Simulation summary

MACE-MPA-0 (machine-learned potential) run on Zn₃SSe₂ (space group Cmc2₁), -4.5% biaxial strain parallel to (100), zero out-of-plane strain finished: energy relative to the unstrained structure = 45.62 meV per atom, mean biaxial stress (tension positive) = -7.827 GPa
PET-MAD-S 1.6 (machine-learned potential) run on W₃GeSi₅ (space group Cm), +1.5% [001]/[010] shear strain finished: energy relative to the unstrained structure = 1.876 meV per atom, shear stress τ = 3.024 GPa
DFT-PBEsol run on Ga₃AlAs₄ (space group P-4m2), biaxial ε∥ = -1%, (001) plane finished: energy relative to the unstrained structure = 1.639 meV per atom, mean biaxial stress (tension positive) = -1.154 GPa
Stillinger-Weber (force field) run on W₂S₃Se, 2D form, εxx = +4%, other strain components zero, x ∥ shortest lattice vector finished: energy relative to the unstrained structure = 17.34 meV per atom, uniaxial stress as force per unit width (positive for tension) = 4.615 N/m
GFN1-xTB (tight binding) run on SiGe (space group P-3m1), biaxial ε∥ = +1.2%, (0001) plane finished: energy relative to the unstrained structure = 3.326 meV per atom, mean biaxial stress (tension positive) = 1.887 GPa
revPBE run on β-nickel monoaluminide, biaxial ε∥ = +1.5%, (001) plane (remark: doubtful) finished: energy relative to the unstrained structure = 2.170 meV per atom
PET-OMat-S (machine-learned potential) run on Ti₂Fe₄SnC (space group P4/mmm), biaxial ε∥ = -1.2%, (100) plane finished: energy relative to the unstrained structure = 3.286 meV per atom, mean biaxial stress (tension positive) = -3.798 GPa
PET-OMat-S (machine-learned potential) run on beta-silicon nitride, under uniaxial strain of -0.75% in the [0001] direction finished: energy relative to the unstrained structure = 0.865 meV per atom, uniaxial stress (tension positive) = -3.542 GPa
Tersoff (force field) run on GeSi₃ (space group P-4m2), biaxial ε∥ = +2.4%, (100) plane finished: energy relative to the unstrained structure = 13.76 meV per atom, mean biaxial stress (tension positive) = 4.298 GPa
PET-OMat-S (machine-learned potential) run on IrPt₂NiSi₄ (space group Pm), biaxial ε∥ = -1.5%, (100) plane finished: energy relative to the unstrained structure = 6.130 meV per atom, mean biaxial stress (tension positive) = -4.706 GPa
SevenNet-l3i5 (machine-learned potential) run on D022 MoAl₃, under uniaxial strain of +1.6% in the [110] direction finished: energy relative to the unstrained structure = 1.245 meV per atom, uniaxial stress (tension positive) = 1.588 GPa
DFT-PBE run on KTaO3 (space group Pm-3m), +1% biaxial strain in the (001) plane finished: energy relative to the unstrained structure = 3.389 meV per atom, mean biaxial stress (tension positive) = 4.375 GPa